compound, system, theory, remark, angle between the ClH(ClH)2 velocity and the surface normal at the moment of escape [degrees], lateral center-of-mass kinetic energy of ClH(ClH)2 upon detachment from the surface [eV], kinetic energy of the ClH(ClH)2 group about its centre of mass as it comes free [eV], kinetic energy in the slab upon escape of the ClH(ClH)2 species [eV], Δr_max of the slab atoms as the ejected ClH(ClH)2 comes clear [Å]
"bare low-quartz SiO2(0001), reconstructed with surface siloxane bridges, plus 7.0 added HCl per nm²", "recoil ejection of HCl from the surface, 0.1972 eV recoil of HCl as a whole along the outward surface normal, no covalent bonds to the surface, Cl outermost, 1.44 nm² cell, 0 K, single trajectory", r²SCAN molecular dynamics, "may be off, as the trajectory didn't conserve energy well", 11, 0.00, 0.10, 0.00, 0.45